First-principles data

Within PBEsol+DMFT, VTi2B6 (P6/mmm) is found to have a computed E_g of 0.00 eV.
Within WC, CdZnSi2As4 (I-4) (-1% biaxial strain in the (100) plane) is found to have a computed E_g of 0.79 eV.
chalcopyrite CuBSe2 was studied in PBEsol+D3, where its computed E_g equals 1.55 eV.
Within GGA-PBEsol, Ga2Cd2AgCuSe6 (P1) is found to have a computed E_g of 0.00 eV.